First-principles data

At the DFT (LDA) level, Mo10Zr10B2C13 [#1] (pair arrangement: intermediate) shows a density of states within about 0.4 eV of the Fermi level of 0.455 states/eV per atom.